Calculated properties

With r²SCAN+SOC, we obtain for the neutral point defect Vac_Mg in SrMg2Sn4 (#2) (periodic cell with 28 atoms) a density of states within about 0.4 eV of the Fermi level of 0.339 states/eV per atom.

With GGA-PBEsol, we obtain for the neutral point defect Vac_Ca in Ca2LaAlN (#123) (periodic cell with 30 atoms) a density of states within about 0.4 eV of the Fermi level of 0.758 states/eV per atom.

Calculations on the point defect Ti_Zr (site 1 of 3) in Zr10Si7 (#162) (substituted fraction x = 1/30) with GGA-PBEsol yield a density of states within about 0.4 eV of the Fermi level of 0.617 states/eV per atom.

With HSE, we obtain for a neutral Cu vacancy in CuIn4 (C2/m) (30-atom cell) a density of states within about 0.4 eV of the Fermi level of 0.365 states/eV per atom.

With HSE12s, we obtain for Zr4Bi3 (I-43d) a density of states within about 0.4 eV of the Fermi level of 0.655 states/eV per atom.

With HSE, we obtain for Ru4CoAu4 (#139) a density of states within about 0.4 eV of the Fermi level of 0.499 states/eV per atom, a spin polarisation near the Fermi level of 5.21 % and a largest spin moment on one atom of 2.538 μB.

Calculations on ScPdAuZn (#216) with v2-sregTM yield a density of states within about 0.4 eV of the Fermi level of 0.486 states/eV per atom.

With r²SCAN, we obtain for the neutral point defect Vac_Sb (8-fold site) in SrZnSb2 (#129) (periodic cell with 32 atoms) a density of states within about 0.4 eV of the Fermi level of 0.225 states/eV per atom.

With MS1, we obtain for Cu3Au-type VPt3 a density of states within about 0.4 eV of the Fermi level of 1.013 states/eV per atom, a spin polarisation near the Fermi level of 69.35 % and a largest spin moment on one atom of 1.630 μB. When VPt3 (phase not stated) is measured, the ordered moment is 1 μB (for V, 1.7 K, atomically ordered).

With vdW-DF2, we obtain for Ni substituting for Co in Ir3Co (P-6m2) (1 in 9) a density of states within about 0.4 eV of the Fermi level of 1.278 states/eV per atom, a spin polarisation near the Fermi level of -2.43 %, a net spin moment of the cell of 14.59 μB and a largest spin moment on one atom of 1.510 μB.

With MS-PBEl, we obtain for the neutral point defect Au_Pt in PtAu (#129) (periodic cell with 36 atoms) a density of states within about 0.4 eV of the Fermi level of 0.822 states/eV per atom.

Calculations on the point defect Si_In in CaZnIn (#62) (substituted fraction x = 1/8) with HSE yield a density of states within about 0.4 eV of the Fermi level of 0.333 states/eV per atom.

Calculations on AgSn4 (#68) with HSE yield a density of states within about 0.4 eV of the Fermi level of 0.407 states/eV per atom.

With GGA-PBEsol, we obtain for Mn substituting for Ir in Ca2IrInN (P4/mmm) (1 in 6) a density of states within about 0.4 eV of the Fermi level of 0.455 states/eV per atom, a spin polarisation near the Fermi level of -3.50 % and a largest spin moment on one atom of 1.353 μB.

Calculations on MoIr2Co (#63) with GGA-PBEsol yield a density of states within about 0.4 eV of the Fermi level of 0.830 states/eV per atom.

Calculations on the point defect C_N (next to 3 Mo and 3 V) in TiVMo2N4 (#187) (substituted fraction x = 1/16) with optB88-vdW yield a density of states within about 0.4 eV of the Fermi level of 0.415 states/eV per atom.

Calculations on Zn substituting for Ni (next to 8 Ni and 4 V) in V4Ni5 (I4/mmm) (1 in 15) with r²SCAN yield a density of states within about 0.4 eV of the Fermi level of 1.089 states/eV per atom.

With TM, we obtain for IrB (P-6m2) a density of states within about 0.4 eV of the Fermi level of 0.348 states/eV per atom.

Calculations on the neutral point defect Sn_Ge (site 1 of 2) in ordered La4Ge2.5Sn0.5 (#82) (periodic cell with 28 atoms) with HSE03 yield a density of states within about 0.4 eV of the Fermi level of 0.370 states/eV per atom.

With r²SCAN, we obtain for antiperovskite La3InN a density of states within about 0.4 eV of the Fermi level of 0.481 states/eV per atom.

Calculations on the point defect Mg_Bi in Bi2Pd (#225) (substituted fraction x = 1/16) with GGA-PBEsol yield a density of states within about 0.4 eV of the Fermi level of 0.415 states/eV per atom.

With OFR2, we obtain for Sn3Sb2Se6 (#162) a density of states within about 0.4 eV of the Fermi level of 0.176 states/eV per atom.

With r²SCAN, we obtain for the neutral point defect Vac_Mo (next to 8 Nb) in Nb7Mo5 (#65) (periodic cell with 24 atoms) a density of states within about 0.4 eV of the Fermi level of 0.846 states/eV per atom.

Calculations on a 2D slab of TaPdNiTe3 with HSE (remark: doubtful) yield a density of states within about 0.4 eV of the Fermi level of 0.241 states/eV per atom.